1. MoWTe4, As_Te center (site 4 of 4) in a sheet, As doping level: 12.5%: WC vacuum work function 4.3 eV
2. CoNiGeSi (Pmm2), (110) surface, 4.4 Å film: LDA vacuum work function 5.0 eV